Sr2SnO2Se2 (C2/m)
functional: PBEsol
ΔHf: -1.92 eV atom⁻¹

Ge4Te3Se (R3m)
functional: PBEsol
ΔHf: -0.12 eV atom⁻¹

Rh2Zr3Cd (Fmmm)
functional: r2SCAN
ΔHf: -0.25 eV atom⁻¹

Cu3PS4 (copper(I) tetrathiophosphate) (I-42m)
functional: LDA
remark: doubtful: it includes the strain energy of another functional's geometry
ΔHf: -0.40 eV atom⁻¹

Zr4IrCu (Cmmm)
functional: LDA
ΔHf: -0.40 eV atom⁻¹

Sr3SiO5 (strontium oxyorthosilicate) (I4/mcm)
functional: r2SCAN+D3(BJ)
ΔHf: -3.28 eV atom⁻¹

NbVN2 (Pmm2), superlattice with 2/2 periodicity
functional: PBEsol
ΔHf: -1.28 eV atom⁻¹

ZrNiGe2 (P4/nmm)
functional: LDA
ΔHf: -0.68 eV atom⁻¹

Ag4I3Br (I-42m)
functional: LDA
remark: doubtful: it includes the strain energy of another functional's geometry
ΔHf: -0.38 eV atom⁻¹

NaLi2AuI4 (I-42m)
functional: r2SCAN
ΔHf: -1.13 eV atom⁻¹

Na2PbS2 (P-3m1)
functional: MS2
remark: doubtful: it includes the strain energy of another functional's geometry
ΔHf: -0.90 eV atom⁻¹

BaSrSi4 (Immm)
functional: PET-OMat-S (machine-learned potential)
ΔHf: -0.32 eV atom⁻¹